YLuO₃ (yttrium lutetium oxide) (No. 167) by SCAN -> directionally averaged hole effective mass (harmonic mean) 0.893 m0
4H-GeC, -1.5% uniaxial strain along [0001] by GFN1-xTB (tight binding) -> directionally averaged hole effective mass (harmonic mean) 0.515 m0, strain-induced change in total energy 2.979 meV/atom, applied uniaxial stress (σ > 0 for tension) -5.143 GPa
AlN (aluminum nitride) (No. 225), -3% uniaxial strain along [110] by LDA -> directionally averaged hole effective mass (harmonic mean) 0.607 m0, strain-induced change in total energy 14.46 meV/atom, applied uniaxial stress (σ > 0 for tension) -19.86 GPa
Sr₂CoNbO₆ (strontium cobalt niobium oxide) (No. 225) by WC (remark: doubtful) -> directionally averaged hole effective mass (harmonic mean) 2.960 m0
Ca₂USb₂O₁₀ (No. 12) by PBEsol -> directionally averaged hole effective mass (harmonic mean) 2.037 m0
BaHfSb₂O₈ (No. 12), -0.75% biaxial strain in the (001) plane by HSE06 (remark: doubtful) -> directionally averaged hole effective mass (harmonic mean) 3.506 m0
Hf₂Ag₂ZnF₁₄ (hafnium silver zinc fluoride) (No. 12) by r2SCAN (remark: doubtful) -> directionally averaged hole effective mass (harmonic mean) 1.979 m0
Ga₂Si₂S₅O (No. 8) by PBEsol+D3(BJ) (remark: doubtful) -> directionally averaged hole effective mass (harmonic mean) 0.735 m0